DFT results

With DFT (r2SCAN), we obtain for the (11-20) surface of BaZn2Al [R3m] (6.5 Å film) a calculated electronic band gap of 0.00 eV.